Simulation summary

We ran PBEsol ΔSCF on r²SCAN+rVV10 geometries on a C atom (in a molecule with no bond to the surface; bonded to 3 H and C; one of 2 alike) of intact adsorbed acetylacetone (enol) on α-cristobalite SiO2 (101) with silanol number αOH = 4.9 nm⁻² (single silanols) (coverage 0.61 per nm²) (remark: not checked against measurements) and found that its ΔBE(C 1s) relative to the C bonded to 3 H and C in gaseous acacH, average of 2 such atoms is -0.24 eV.

When a C atom (bonded to 3 H and C; C-C 1.53 Å; one of 3 alike) of intact adsorbed Hf(NEtMe)4 on fluorinated monoclinic HfO2(-111), with 18.3 F per nm² (coverage 0.76 per nm²) is calculated with PBEsol ΔSCF on r²SCAN+rVV10 geometries (remark: not checked against measurements; the surface is metastable, as it has a lower form; a bond of the surface opens), the C 1s binding energy shift relative to C bonded to 3 H and one C in gas-phase Hf(NEtMe)4 is 0.81 eV.